DFT results

Gd1 O6 Sb1 Ti1 (space group Pna2₁), metal: Li | DFT (r2SCAN) | reductive stability limit versus lithium metal: 2.47 V | theoretical Li capacity of the first reduction plateau: 112 mAh/g